First-principles data

r2SCAN+rVV10 run on freestanding (001)-oriented monoclinic HfO2 (P21/c) thin film with a thickness of 6 cation layers, each surface carrying 1 added H2O per 26 Å² (remark: not checked against measurements; sensitive to the arrangement of H) finished: vacuum-level difference ΔE_vac between the two sides (absolute value) = 0.00 eV, ionisation potential shift relative to the clean slab (measured from the bulk valence band maximum, averaged over the two faces) = -0.67 eV
r2SCAN+rVV10 run on freestanding (-101)-oriented monoclinic Hf0.5Zr0.5O2 (P21/c) thin film with a thickness of 8 cation layers, interleaved Hf and Zr planes, top and bottom surfaces each with 3 H2O adsorbed per 35 Å² cell (remark: not checked against measurements; sensitive to the arrangement of H) finished: vacuum-level difference ΔE_vac between the two sides (absolute value) = 0.00 eV, ionisation potential shift relative to the clean slab (measured from the bulk valence band maximum, averaged over the two faces) = -0.35 eV